DFT results

[r2SCAN+rVV10] a free-standing (111) film of 10 cation layers cut from polar orthorhombic (Pca21) ZrO2, polar axis c, bare (remark: not checked against measurements; it may have no barrier to the lower form; only metastable): vacuum level at the polarization's positive face minus that at its negative face = -3.30 eV